First-principles data

beta-AuSe (C2/m)
functional: rev-vdW-DF2
net spin moment: 0.0 μB per atom

Na2InAlS4 (I-4)
functional: r²SCAN
net spin moment: 0.0 μB per atom

orthorhombic SrAuIn (Pnma)
functional: r²SCAN+rVV10
net spin moment: 0.0 μB per atom

monoclinic YS2 (C2/m)
functional: HSE06
net spin moment: 0.0 μB per atom